| Formula | Space group | Functional | Volume [Å³ per atom] |
|---|---|---|---|
| Ba2NiF6 | P-3m1, No. 164 | r2SCAN+U+rVV10 | 14.1 |